| Crystal | Space group | System | Theory | Remark | Result |
|---|---|---|---|---|---|
| Cd2Zn3S4Se | I-4m2, #119 | - | MACE-MPA-0 (machine-learned potential) | - | mean atomic volume 23 A^3/atom |
| Ti3B2 | P4/mbm, #127 | neutral missing B atom (VB), 30-atom cell, B-rich | HSE | doubtful: it includes the strain energy of another functional's geometry | defect formation energy 2.9 eV |